Simulation summary

r²SCAN+rVV10 run on tetragonal OSn, Au incorporated on the Sn sublattice finished: Bader charge of the Au atom in charge state -1 = -0.26 e, Bader charge of the Au atom in charge state -2 = -0.42 e
r²SCAN run on diamond cubic Si, substitutional Au dopant (remark: may be far off, from a poor partition) finished: Bader charge of the Au atom in charge state +1 = -1.18 e, Bader charge of the Au atom in charge state 0 = -1.30 e, Bader charge of the Au atom in charge state -1 = -1.47 e
r²SCAN run on GaInO4Zn [#160], Au in an interstitial position (remark: the guest may have taken a host atom's site) finished: Bader charge of the Au atom in charge state +3 = 1.10 e
r²SCAN+rVV10 run on molybdenite (MoS2) [#194], Au incorporated on the Mo sublattice finished: Bader charge of the Au atom in charge state +1 = 0.29 e, Bader charge of the Au atom in charge state 0 = 0.31 e, Bader charge of the Au atom in charge state -2 = 0.30 e
r²SCAN run on cubic O3Y2, Au in an interstitial position (remark: the guest may have taken a host atom's site) finished: Bader charge of the Au atom in charge state -1 = -0.72 e
r²SCAN run on MgO [Fm-3m], Au on Mg's site finished: Bader charge of the Au atom in charge state +3 = 1.60 e, Bader charge of the Au atom in charge state +2 = 1.34 e, Bader charge of the Au atom in charge state +1 = 1.05 e, Bader charge of the Au atom in charge state 0 = 0.71 e, Bader charge of the Au atom in charge state -1 = 0.24 e
r²SCAN run on zinc-blende Ge0.5Si0.5, Au incorporated on the Ge sublattice finished: Bader charge of the Au atom in charge state 0 = -1.26 e, Bader charge of the Au atom in charge state -1 = -1.50 e, Bader charge of the Au atom in charge state -2 = -1.59 e
r²SCAN run on α-N4Si3 [#159], Au incorporated on the Si sublattice, at the 6c position, 4 × N at ⟨d⟩ = 1.74 Å (remark: this charge state isn't settled) finished: Bader charge of the Au atom in charge state +1 = 1.12 e, Bader charge of the Au atom in charge state -1 = 0.75 e